[PBEsol on r2SCAN+rVV10 geometries] perovskite CaTiO3 with 6 Hf for Ti in 8 formula units, one quasi-random cell, stress-free, space group P1, pseudocubic axes a ≤ b ≤ c (remark: this method missed its lab check): optical permittivity along a = 4.73, optical permittivity along b = 4.79, optical permittivity along c = 4.68
[ωB97M-V/SMD//B3LYP-D4] second transition state for Si–N bond cleavage in the SiCN cluster model Si(CH3)2(NH2)-NHSiH3 by HF and H3O⁺ in aqueous solution, 3 further explicit waters, etchant at 1 mol/L, its parts already together, associative path; at this point: H transfer: Si-N Wiberg bond order (bond to the leaving group) = 0.67, intrinsic atomic orbital charge on the central Si = 1.62 e, intrinsic atomic orbital charge on the leaving N = -1.06 e
[transition-state theory on rev-vdW-DF2//r2SCAN+rVV10] clean TiN(100) surface, MoO2Br2 adsorbed on a full inhibitor layer of acetylacetone (enol) (bound by Hacac → C5H7O2* + ½ H2; 3.4 per nm²), less one molecule per cell,, slab cell with a surface area of 1.78 nm² (remark: not checked against measurements; the adsorbed precursor is ionized, so this holds only at about one per cell; with estimated vibrations): Arrhenius activation energy of molecular desorption (400 °C) = 0.73 eV, log10 of the rate constant of molecular desorption in s⁻¹ (250 °C) = 9.9, log10 of the rate constant of molecular desorption in s⁻¹ (400 °C) = 11.5, log10 of the rate constant of molecular desorption in s⁻¹ (550 °C) = 12.5
[r2SCAN meta-GGA] amorphous indium-gallium oxide (1:1 In:Ga), In atom (bonded to 6 O at 2.10 to 2.38 Å), defect-free, melt-quenched sample 3 (remark: such values missed their lab check, which had only other elements; a learned potential made the glass): quadrupole coupling C_Q of ¹¹⁵In = -190 MHz, field-gradient asymmetry η = 0.45
[HSE06 hybrid DFT] Al3Pd5 [Pbam], at the r2SCAN equilibrium geometry, lattice constants ordered c < a < b: ballistic conductance per area (across the (001) plane) = 0.454 ×10¹⁵ S/m², ballistic conductance per area (across the (100) plane) = 0.406 ×10¹⁵ S/m², ballistic conductance per area (across the (010) plane) = 0.412 ×10¹⁵ S/m², ballistic conductance per area (across the (110) plane) = 0.403 ×10¹⁵ S/m², ballistic conductance per area (across the (101) plane) = 0.432 ×10¹⁵ S/m², ballistic conductance per area (across the (011) plane) = 0.457 ×10¹⁵ S/m²
[r2SCAN+rVV10//PBE0-D3(BJ)] the gas-phase reaction HF → F + H (remark: not checked against measurements): reaction enthalpy at 298 K = 557.4 kJ/mol
[CCSD(T)//ωB97X-D3(BJ)] the gas-phase dissociative electron attachment e⁻ + HCOF → HCO + F⁻ (remark: not checked against measurements): thermochemical threshold energy at 0 K = 1.77 eV
[LAK on r2SCAN geometries] a-Ga2O3, Ga atom (bonded to 5 O at 1.86 to 2.03 Å), defect-free, melt-quenched sample 4 (remark: such values missed their lab check; a learned potential made the glass): quadrupole coupling C_Q of ⁷¹Ga = 11.5 MHz